DFT results

Within PBE+D3(BJ), a 2D slab of Hf₃S₅Se [#146] (N = 3 layers) is found to have an electron affinity of 5.17 eV. the TiSiC₂(11-20) surface [#156] (9.7 Å slab) was studied in GGA-PBE, where its electron affinity equals 3.26 eV. Within GGA-PBE, the In₂Sb₂SeTe₅(010) surface [#8] (8.5 Å slab) is found to have an electron affinity of 3.96 eV. Within GGA-PBE, the (11-20) surface of NaYS2 [R-3m] (5.9 Å film) is found to have an electron affinity of 2.86 eV. the Hg₂AsI(11-20) surface [#160] (4.4 Å slab) was studied in r²SCAN, where its electron affinity equals 3.37 eV. When SiO2 (amorphous) is measured, the electron affinity is 0.9 eV (298 K). Within GGA-PBE, the (001) surface of α-cristobalite SiO2 [P43212] (8.8 Å film) is found to have an electron affinity of 4.50 eV. Within GGA-PBE, a (10-10) surface slab of ZnO (≈14 Å thick, Zn → Cd substitution at the outermost Zn sites) is found to have an electron affinity of 4.55 eV. A 2D slab of PtS₂ [#164] (N = 2 layers) was studied in HSE, where its electron affinity equals 4.61 eV. A 2D slab of PtSnSe₄ [#12] (layer count 1) was studied in SCAN, where its electron affinity equals 4.66 eV. Within GGA-PBEsol, the In₂ScYN₄(11-20) surface [#166] (6.7 Å slab) is found to have an electron affinity of 3.79 eV. As measured, Sb2Se3 (Pnma) has an electron affinity of 4.15 eV. A sheet of Sb2Se3 [Pnma] (2 layers) was studied in PBE+D3(BJ), where its electron affinity equals 4.23 eV. the NbTaO₅(010) surface [#8] (7.7 Å slab) was studied in vdW-DF-C09, where its electron affinity equals 4.03 eV. Within r²SCAN, the ordered Sn₀.₂₅Ge₀.₇₅(10-10) surface [#164] (10.8 Å slab, dangling bonds saturated with H) is found to have an electron affinity of 3.88 eV. Within r²SCAN, a 2D slab of BiSnSbTe₄ [#12] (layer count 1) (remark: doubtful) is found to have an electron affinity of 4.14 eV. Within GGA-PBE, the (010) surface of Ti2N2O [Cc] (5.2 Å film) is found to have an electron affinity of 4.23 eV. The (11-20) surface of CaGaGeH [P3m1] (8.3 Å film) was studied in HSE06@PBE, where its electron affinity equals 3.23 eV.